Computed values

Formula	Space group	Case	Theory	Remark	Result
OH/NH-terminated β-Si$_3$N$_4$(0001) (6.0 OH/nm², 6.0 NH/nm²)	-	etch step (*N)SiF3 + HF(g) → *NH + SiF4(g) (HF breaking the last Si-N back bond; once the site has reacted with 2 HF), 1.50 nm² surface cell	HSE06-D3(BJ)//r²SCAN+rVV10 with a CCSD(T) cluster correction	r2SCAN+rVV10 missed its lab check on barriers; a higher saddle may lie on the way; the reference surface relaxed to a lower form; the surface is metastable, as it has a lower form	reaction barrier measured from the adsorbed initial state 1.18 eV; E$_{TS}$ (relative to separated reactants) 0.57 eV; backward barrier from the surface-bound products 1.57 eV
Co substituting for Si at the Σ11 (113)[1$\bar{1}$0] symmetric tilt grain boundary in fluorite CoSi$_2$	-	number of solute atoms per unit GB area = 2.13 nm⁻²	LDA + Landauer transport	the same calculation in r2SCAN missed its lab check on pure metals' clean boundaries; what a magnetic solute adds depends strongly on the functional; the functionals differ on the solute's moment; may not be converged; its magnetic state is unsure	RA_↑ 2.97 fΩ m²; AR_↓ 2.97 fΩ m²
neutral complex [Ni(CH$_2$N$_5$)(OH)(H$_2$O)$_4$] in water	-	octahedral, triplet, ligand bound by 1 ring N; ligand, in any protonation state: 5-aminotetrazolate	B3LYP-D4/C-PCM with no outer waters	-	O–H bond length of the H with the most positive partial charge 0.971 Å; zero-point energy (ZPE) 432.1 kJ mol⁻¹; Ni coordination number 6
2H-WSe2	P63/mmc	interstitial H next to interstitial H, 2H polytype, at the measured lattice, charge 0, Ci but nearly C2h symmetry, local vibrational mode: the 2nd highest of 5, mainly a rattling of the whole H2 molecule	HSE	-	ν$_{harm}$ 710 cm-1
the gas-phase dissociation Sn(allyl)Me3⁻ → Sn(allyl)Me2 + CH3⁻	-	-	ωB97M-V//ωB97X-D3(BJ)	not checked against measurements; the ion is at best metastable	0 K dissociation energy 2.39 eV
V_Ti point defect in a suspended TiS$_3$ monolayer	-	-	dielectric-dependent range-separated hybrid r²SCAN	the same atoms are lower as another defect; such values missed their lab check	(0/−) level relative to the valence band maximum 1.03 eV; (0/−) level's depth below the conduction band minimum 0.48 eV; vacuum-referenced (0/-1) charge transition level -5.00 eV
polar orthorhombic (Pca21) HfO$_2$ with Ce on 6.25% of the cation sites	-	(111) film, 0% biaxial strain, one Hf$_{30}$Ce$_2$O$_{64}$ SQS, lowest-barrier unconstrained switching path found, 32 f.u.	r²SCAN+rVV10	-	cell volume per cation at the saddle point 33.38 Å^3; calculated band gap (at the transition state) 2.3 eV
Al(CH$_3$)$_2$Cl* dissociation into Al(CH$_3$)Cl* and CH$_3$* on the Al/Rh-terminated RhAl(110) surface	-	-	optB88-vdW//rev-vdW-DF2	this method puts whole depositions too far uphill	surface reaction energy ΔE, each adsorbate in its own cell -0.11 eV
ZrO$_2$ in space group Pca2₁ (No. 29)	-	(111) film, ε$_{biax}$ = +3%, homogeneous ferroelectric switching with a tetragonal intermediate structure	HSE06 on r²SCAN+rVV10 geometries	the tetragonal structure is no minimum here, so the path may pass by others	calculated band gap (at the transition state) 5.7 eV
reaction 3 Ir(acac)3(g) + 5 SiH4(g) → Ir3Si5(s) + 9/2 CH3CHCH2(g) + 9 CH2CO(g) + 9/2 C2H4(g) + 9/2 CO2(g) + 10 H2(g)	-	acac: acetylacetonate	optB88-vdW//rev-vdW-DF2	this method missed its lab check, putting depositions too far uphill	ΔE$_{el}$ for the reaction 10.26 eV; reaction free energy ΔG(T = 200 °C, p$_i$ = 1 bar for each gas) -9.91 eV; reaction free energy ΔG(T = 300 °C, p$_i$ = 1 bar for each gas) -13.66 eV; reaction free energy ΔG(T = 400 °C, p$_i$ = 1 bar for each gas) -17.41 eV
amorphous InGaZnO$_4$	-	O atom (bonded to 3 In and 1 Ga; 3.05 Å from the defect) at an O vacancy holding one H (charge -1; as H on metal; the missing O was bonded to 1 In and 3 Zn; nearest metals In at 1.4 Å, Zn at 2.2 Å, Zn at 2.4 Å, Zn at 3.0 Å and In at 3.2 Å)	r²SCAN	not checked against measurements; a learned potential made the glass; metals trap two of the electrons, and in HSE06 such forms are almost never as stable as charge +1; includes a lasting rearrangement of the glass; without the cell's charged background, about 0.2 eV higher per unit of positive charge; with the core hole its sign may differ	initial-state chemical shift of the O 1s binding energy from its mean in the defect-free film -0.22 eV; change in the atom's initial-state O 1s binding energy on introducing the defect -0.01 eV
bixbyite In2O3	Ia-3	Al on In's site, S6-symmetric In site, charge +2	GGA-PBEsol	-	d(Al–O) to the closest O atom 1.85 Å; distance between Al and its 2nd closest neighboring O atom 1.86 Å; separation between aluminum and its 3rd closest neighbouring oxygen atom 1.89 Å; Al–O distance (4th nearest O atom) 2.00 Å; Al–O distance (5th nearest O atom) 2.03 Å; Al–O distance (6th nearest O atom) 2.07 Å
tetragonal Cs$_5$Hg$_{19}$	I4/m, No. 87	crystal structure from r2SCAN	r²SCAN + Boltzmann transport with a constant mean free path	not checked against measurements	transverse orbital magnetoresistance Δρ/ρ at Bλ = 100 T nm (averaged over three axes) 6.2 %; transverse orbital magnetoresistance Δρ/ρ at Bλ = 1000 T nm (averaged over three axes) 95 %; orbital LMR at B × MFP = 100 T nm (mean of three axes) 2.3 %; orbital LMR at B × MFP = 1000 T nm (mean of three axes) 27 %
Co-substituted Σ5 (310)[001] STGB (Al site) of CsCl-type NiAl	-	number of solute atoms per unit GB area = 3.86 nm⁻²	GGA-PBEsol	-	cobalt solute magnetic moment 1.39 μ_B
reactant complex of the gas-phase protolysis CuCl + (CH3)2NNH2 → Cu(CH3N(CH3)NH) + HCl	-	spin multiplicity 1	PBE0-D3(BJ)//ωB97X-D3(BJ)	not checked against measurements	enthalpy change from the free reactants at 298 K -165.8 kJ mol⁻¹
the (11-26) twin boundary in WC-type TaN	-	-	LAK + Landauer transport	the same calculation in r2SCAN missed its lab check on pure metals' clean boundaries; sensitive to the cell, as the crystal has few channels	specific resistance (resistance × area) 294 fΩ m²; average reflection probability R 85.0 %; area-normalized Landauer conductance 0.002891 ×10¹⁵ S/m²
the gas-phase insertion PtCl2(CO)2 + SiF2 → Pt(SiClF2)Cl(CO)2	-	-	ωB97X-D3(BJ)	-	partial charge on the product's platinum atom (Hirshfeld scheme) 0.22 e; partial charge on the product's silicon atom (Hirshfeld scheme) 0.32 e
non-crystalline In–Ga–Zn oxide with [In]:[Ga]:[Zn] = 2:2:1	-	In atom (with a share of the trapped electrons; neighbours O at 2.15, 2.17, 2.20 and 2.34 Å; nearest metal In at 2.85 Å; 2.62 Å from the defect) at interstitial H (charge -1; as a hydroxyl; nearest metals Ga at 2.4 Å, In at 2.6 Å, In at 2.6 Å, In at 2.6 Å and In at 2.9 Å)	r²SCAN	a learned potential made the glass; it may ionize in a larger cell; metals trap two of the electrons, and in HSE06 such forms are almost never as stable as charge +1	increase in s-electron count within the atomic sphere relative to the same atom without the defect 0.12
an antiparallel bilayer of WS2 on MoS2 in AbA CbC stacking	-	sites lettered from the bottom, anions in capitals, strained to a common lattice, doped by two symmetric gates, carriers at 300 K, atoms held fixed	rev-vdW-DF2 with spin-orbit coupling	not checked against measurements	share of the conduction electrons in layer 1 from the bottom at n$_{2D}$ = 0.3×10¹³ cm⁻² 0.94; share of the conduction electrons in layer 2 from the bottom at n$_{2D}$ = 0.3×10¹³ cm⁻² 0.06; share of the conduction electrons in layer 1 from the bottom at n$_{2D}$ = 1×10¹³ cm⁻² 0.87; share of the conduction electrons in layer 2 from the bottom at n$_{2D}$ = 1×10¹³ cm⁻² 0.13; share of the conduction electrons in layer 1 from the bottom at n$_{2D}$ = 3×10¹³ cm⁻² 0.72; share of the conduction electrons in layer 2 from the bottom at n$_{2D}$ = 3×10¹³ cm⁻² 0.28
3C-carborundum	-	C-site Sr (Sr$_{\mathrm{C}}$), [defect] = 1×10²⁰ cm⁻³, q = +4, ignoring scattering from mobile carriers	PBEsol (partly with r²SCAN force constants) + T-matrix and Boltzmann transport	the same calculation in r2SCAN missed its lab check on dopants that give free carriers; the defect's scattering is probably a little low; from a small supercell, whose images affect the defect strongly; rough, as an atom is too loosely held to be harmonic	κ$_{lat}$ at 300 K with boundary scattering (L = 20 nm) 25.3 W/m-K; κ$_{lat}$ at 300 K with boundary scattering (L = 100 nm) 52.9 W/m-K; κ$_{lat}$ at 300 K with boundary scattering (L = 1000 nm) 95.3 W/m-K
bare Mo(110)	-	C atom (in C6H5S; bonded to 2 C and S, and to Mo of the surface) of reacted PhSH (split into C6H5S (on Mo) and H (on Mo)), coverage 0.89 per nm²	RPBE ΔSCF on r²SCAN+rVV10 geometries	its lab check passed, but had no case like this; other products may be lower	C 1s binding energy (referenced to the Fermi level, calibrated to one measured line) 284.48 eV
vacant O site near the boundary between non-crystalline SiO$_2$ and non-crystalline InGaZnO$_4$ (model 2)	-	5.4 Å into the amorphous SiO2 from interface 1, total charge 0, reaction: Si-Si + NH3 → Si-NH2 + H-Si	HSE06 + transition-state theory with a kT/h prefactor	one path at one site in one model; not checked against measurements	log10 of the ZPE-corrected forward rate constant in s⁻¹ at 125 °C -17.5; log10 of the ZPE-corrected forward rate constant in s⁻¹ at 400 °C -4.9; zero-point-corrected log10 of the reverse reaction rate in s⁻¹ at 125 °C -10.6; zero-point-corrected log10 of the reverse reaction rate in s⁻¹ at 400 °C -0.7
Cu(100), with half a layer of Cl in fourfold hollows (c(2×2))	-	(dimethylamino)trimethylsilane adsorbed, 1.01 nm² supercell	rev-vdW-DF2//r²SCAN+rVV10	not checked against measurements	molecular ΔE$_{ads}$ (negative for binding) -0.55 eV
aluminum- and cerium-doped Pca2_1 Hf$_{0.5}$Zr$_{0.5}$O$_2$ with the two dopants on 6.25% and 3.12% of the cation sites respectively and 1.56% of the O sites vacant for charge compensation	-	cell relaxed to zero stress, single Zr$_{15}$Hf$_{14}$Al$_2$CeO$_{63}$ SQS, all units switched together through Pbcm, oxygen penetrating the cation planes	GGA-PBEsol	not checked against measurements	polarization switching barrier 145.8 meV per formula unit; ΔE(reversed − initial), same dopant site occupancy 22.1 meV per formula unit; spontaneous polarization P$_s$ (half the switched charge along c) 74.4 μC cm⁻²